The reaction O-VO(OiPr)2* → O-VO(OH)(OiPr)* + MeCH=CH2 (alkene elimination; following O-H* + VO(OiPr)3 → O-VO(OiPr)2* + iPrOH; the grafted V is bonded to one O of the surface) on alpha-cristobalite SiO₂ (101) surface, single silanol coverage 4.9 /nm² (surface supercell of 1.63 nm²) was studied in rev-vdW-DF2//r2SCAN+rVV10 (remark: not checked against measurements), where its activation energy Ea equals 1.73 eV and its backward barrier from the adsorbed products equals 1.01 eV. A C atom (bonded to 3 H and N; one of 8 alike) of intact adsorbed Hf(NMe2)4 on amorphous HfO₂ with 6.7 OH groups/nm² (adsorption density 0.84 nm⁻²) was studied in HSE06 ΔSCF on r2SCAN+rVV10 geometries (remark: not checked against measurements; one small patch, and a learned potential made the glass; at best metastable, as a reacted form is lower; a bond of the surface opens), where its C 1s binding-energy shift relative to gas-phase Hf(NMe2)4 (C bonded to 3 H and N), averaged over 8 atoms of this kind equals -0.58 eV.